Calculated properties

rev-vdW-DF2 gives PF/Rh(100) (remark: this method missed its lab check) a reaction energy to form it from the gases HF, PH₃ and H₂ of -3.54 eV.

DD-r2SCAN predicts that a substitutional As impurity at the Si site paired with a substitutional C impurity at the O site in alpha-quartz SiO₂ (P3₂21) (N↑ − N↓ equivalent to 1 μB at q = +2 and 0 μB at q = +1) (remark: it has rearranged away from the named sites; the same atoms are lower as another defect; such barriers missed their lab check, and real ones can be far lower) has a hole capture barrier Eb (classical, CCD, initial charge state q = +1) of 0.40 eV and a hole capture barrier from Marcus theory (initial charge state +1) of 0.17 eV.

DD-r2SCAN predicts that Mg on Hf's site next to Y on Hf's site in HfZrO4 (Pc) (an ordered alloy, in its lowest form at each charge) (remark: not checked against measurements) has a relaxation volume for q = -1, EF at the VBM of 7.3 Å^3, a V_rel (q = -1, EF = CBM) of 5.2 Å^3, a formation energy shift per percent of tensile biaxial (001) strain, q = -1, at EF = EV of -49 meV/% and a dE^f/dε under [100] uniaxial tension, charge state -1, EF = EV of 74 meV/%.

r2SCAN molecular dynamics gives the recoil ejection of InCl from the surface of OH-terminated a-InGaZnO₄, reconstructed, with 3.4 Cl/nm² substituted for OH (InCl given 14.02 eV along the outward surface normal as one unit, bound by 4 In-O bonds, In 1.89 Å beneath the top atom, 1.16 nm² cell, T = 0 K, one MD run, leaving fragment counted as the kicked atoms and any ligands that stayed on them, without those that detached) (remark: a learned potential made the glass) an upward displacement of the departing fragment at t = 122.8 fs of 3.51 Å, an upward displacement of the departing fragment at t = 157.3 fs of 4.00 Å and an upward displacement of the departing fragment at t = 196.3 fs of 4.51 Å.

ωB97M-V//ωB97X-D3(BJ) predicts that gaseous SbCl3(SMe2) (name: trichloro(dimethyl sulfide)antimony) (remark: not checked against measurements) has a vertical ionisation energy (VIE) of 9.00 eV, an adiabatic IE to a weakly bound cationic complex of fragments of 8.35 eV, an electron affinity (vertical) of 0.23 eV, an electron affinity (adiabatic) of 1.70 eV and a vertical detachment energy of the anion of 3.51 eV.

HSE06 hybrid DFT gives a substitutional Li impurity at the Ga site paired with H in an interstitial position in hexagonal GaN (charge +1, spin 1, about Cs symmetry, nucleus: Ga with 4 N at 1.93 to 1.95 Å, 1.95 Å from the atom with the most spin, mean of 2 alike, the lower in isotropic coupling's size of 2 such) (remark: the isotropic part lacks core polarization) a smallest-magnitude principal value of the ⁶⁹Ga hyperfine tensor of -49.4 MHz, a ⁶⁹Ga A-tensor eigenvalue of intermediate magnitude of -51.1 MHz and a ⁶⁹Ga principal hyperfine coupling constant (largest in magnitude) of -51.9 MHz.

PBE0-D3(BJ)/SMD//B3LYP-D4 predicts that aqueous peracetic acid oxidizing the Si-Si bond of the SiGe model cluster Si(OH)₃-Si(SiH₃)₂GeH₃ (stepwise oxidation mechanism, 3 additional explicit waters, etchant concentration 1 mol/L) (remark: this method missed its lab check; the change with temperature is unreliable) has a log₁₀(k_TST/s⁻¹) per bond (80 °C, [etchant] = 1 M) of 1.0.

DD-PBE0 on HSE06 geometries gives a substitutional Mg impurity at the Si site paired with a substitutional vanadium impurity at the Si site in 4H-SiC (4H polytype, charge 0, spin 1/2, on the hexagonal site of Si and the quasi-cubic site of Si, about C1 symmetry, nucleus: Si with 4 C at 1.85 to 1.89 Å, 1.85 Å from the atom with the most spin, the higher in isotropic coupling's size of 2 such) (remark: the isotropic part lacks core polarization) a ²⁹Si Fermi contact term of 24.9 MHz and a ²⁹Si anisotropic hyperfine parameter b (with A∥ = a + 2b) of -1.76 MHz.

PBEsol on HSE06 geometries predicts that a substitutional Mn impurity at the Al site in wurtzite AlN (charge 0, spin 2, about C3v symmetry, nucleus: Al with 4 N at 1.89 to 1.90 Å, 4.35 Å from the atom with the most spin, mean of 3 alike) (remark: the isotropic part lacks core polarization) has a ²⁷Al isotropic hyperfine coupling constant of 0.04 MHz and a ²⁷Al anisotropic hyperfine constant b (A∥ = a + 2b) of 0.24 MHz.

PBEsol on rescaled RPBE geometries gives Ar in an interstitial position in Co (Fm3̄m) (ferromagnetic, most stable site, Ar taken from Ar gas) (remark: not checked against measurements; the small cell strains the interstitial, raising its energy) an energy of solution ΔE_sol (ZPE not included) of 10.69 eV and an E_sol incl. RPBE ZPE of 10.75 eV.

r2SCAN+rVV10 predicts that a vertically stacked bilayer of SnSSe over ZrSe₂ (SnSSe ordered Se-Sn-S from below) in AbC BcA stacking (anion positions in capital letters, lowest plane first, strained to remove the lattice mismatch) (remark: not checked against measurements) has a relative energy with respect to AbC AbC stacking of 14.35 meV per unit cell, a perpendicular distance between facing atomic planes of neighbouring layers of 3.203 Å, a dipole potential step (upper vacuum relative to lower vacuum) of -356.3 mV, an interlayer shear phonon frequency with the layers treated as rigid of 12.6 cm-1, an out-of-plane rigid-layer mode frequency of 29.8 cm-1 and a net number of electrons transferred per unit area from the lower layer to the upper layer of 1.83 ×10¹² cm⁻².

r2SCAN on r2SCAN+rVV10 geometries predicts that a surface Hf atom (bonded to 6 O, and to N of the adsorbate; 3.0 Å below the adsorbate-free surface's top heavy atom) beside intact adsorbed Al(NMe2)3 on amorphous HfO₂ with a surface OH density of 6.7 nm⁻² (adsorption density 0.84 nm⁻²) (remark: one small patch, and a learned potential made the glass; at best metastable, as a reacted form is lower) has a ground-state Bader charge of Hf of 2.66 e and a QTAIM charge of Hf in the presence of the core hole, including the hole's charge of 2.78 e.